DFT results

Q: What does DFT-LDA give for Zr2MoAg (P4/mmm)?
A: The energy of formation is -0.13 eV/atom.

Q: What does DFT-LDA give for RbZnI3 (Cmc21) (remark: doubtful: it relaxed to a cell whose proportions differ from the given one's by over 8%)?
A: The mean electron mass is 0.26 m_e.

Task: estimate the HSE result for TaAu (#123).
Answer: volume 17.3 Å³/atom

Task: estimate the r²SCAN result for La4P3Sb (Cmmm).
Answer: energy of formation -1.71 eV/atom

Q: What does r²SCAN give for In2Ga3As4Sb (Cm)?
A: The density is 5.471 g/cm³, the mean distance to the nearest neighbour is 2.511 Å, the lattice constant a is 13.84 Å, the lattice constant b is 4.195 Å, the lattice constant c is 10.29 Å and the β of the conventional cell is 119.0 °.

Task: estimate the GGA-PBEsol result for IrRhCdGa (#216) (remark: without LO-TO splitting).
Answer: top optical phonon 215 cm-1

Task: estimate the HSE result for HfNbSi (#46).
Answer: volume 17.3 Å³/atom

Task: estimate the r2SCAN+SOC result for Ga5N2P2As (#160) (with the lattice vectors of Al5N2P2As).
Answer: density of states within about 0.2 eV of the Fermi level 0.049 states/eV per atom

Q: What does PET-OMAD-S+D3(BJ) (machine-learned potential) give for Li2Nb2Se3S (P3m1) (-3% uniaxial strain along [11-20])?
A: The energy relative to the unstrained cell is 6.702 meV/atom and the uniaxial stress, positive in tension is -4.512 GPa.

Q: What does HSE give for ordered ZnS0.5Te0.5 (#156) (-1.2% isotropic strain within the (11-20) plane)?
A: The lowest optical phonon at the zone centre (negative if imaginary) is 29.56 cm⁻¹.

Q: What does DFT-LDA give for CaMg2H6 (P4/mmm) (+1.6% biaxial strain in the (110) plane)?
A: The computed band gap is 1.95 eV.

Q: What does GGA-PBEsol give for Cd6SeTe5 (P-4m2)?
A: The bulk modulus is 43 GPa.

Task: estimate the HSEsol result for Ti3Rh (#225) (remark: not the ground state).
Answer: lowest optical phonon at the zone centre (negative if imaginary) 189.4 cm⁻¹

Task: estimate the vdW-DF3-opt2 result for ZrAgZn4 (#216).
Answer: density of states within about 0.2 eV of the Fermi level 0.658 states/eV per atom

Task: estimate the r2SCAN+D3(BJ) result for Cu2B2STe3 (#5).
Answer: hole mass (harmonic mean over directions) 0.234 m_e

Task: estimate the HSE result for Ag2Al2STeSe2 (C2).
Answer: mean distance from Te to its 4 nearest neighbours 2.697 Å and mean distance from Se to its 4 nearest neighbours 2.554 Å

Q: What does DFT-LDA give for Ti4Co2Al3Ga3 (#139) (remark: doubtful: it includes the strain energy of another functional's geometry)?
A: The energy of mixing from Ti2CoAl3 and Ti2CoGa3 in the P4/mmm structure is -3.651 meV/atom.

Q: What does optB88-vdW give for Sr2YAgS4 (#10)?
A: The mean electron mass is 0.48 m_e.

Task: estimate the GGA-PBEsol result for WRu2Ni (P4/mmm).
Answer: volume 13.1 Å³/atom

Task: estimate the MACE-MPA-0 (machine-learned potential) result for Cd2HgZnSe2S2 (#25).
Answer: energy of formation -0.54 eV/atom

Task: estimate the r²SCAN result for InAl3NSb3 (#160).
Answer: density 4.873 g/cm³, mean distance to the nearest neighbour 2.278 Å, lattice constant a 8.175 Å, lattice constant c 10.15 Å and mean distance from the N site to its 4 nearest neighbours 2.075 Å

Task: estimate the PBEsol+DMFT result for Nb3WB4 (Cm).
Answer: largest lasting moment of a d shell in the paramagnet 0.062 μB, largest instantaneous moment of a d shell 1.679 μB and mass enhancement of the quasiparticles 1.049

Q: What does MACE-MPA-0 (machine-learned potential) give for K2SeO4 (#139)?
A: The lowest optical phonon at the zone centre (negative if imaginary) is -365.3 cm⁻¹.

Q: What does r²SCAN give for KLaZr2O6 (#44)?
A: The volume is 14.0 Å³/atom.

Task: estimate the EAM (force field) result for TiNiPd2 (P4/mmm) (at 3 GPa).
Answer: lowest optical phonon at the zone centre (negative if imaginary) 124.7 cm⁻¹

Task: estimate the r2SCAN+rVV10 result for Nb2O2IBr3 (P1) (+3% uniaxial strain along [010]).
Answer: computed smallest direct gap 1.119 eV

Q: What does B3PW91 give for Ba3Hf2O7 (#139) (-1.5% isotropic strain within the (100) plane)?
A: The computed smallest direct gap is 5.529 eV.

Task: estimate the PET-OMat-S (machine-learned potential) result for ZrTi2CdIn2 (I4/mmm).
Answer: volume 20.1 Å³/atom

Task: estimate the HSE result for Ba6TiO8 (#225).
Answer: computed band gap 3.39 eV

Task: estimate the r²SCAN result for NbMo2In9 (#69).
Answer: mean distance from Nb to its 12 nearest neighbours 3.083 Å

Q: What does HSE give for Ti2ZrVGe2 (#115) (-0.5% isotropic strain within the (001) plane)?
A: The density of states within about 0.2 eV of the Fermi level is 0.607 states/eV per atom, the energy relative to the unstrained cell is 0.684 meV/atom and the mean in-plane stress, positive in tension is -1.376 GPa.

Task: estimate the GGA-PBEsol result for InGaAsSb (#11).
Answer: volume 23.7 Å³/atom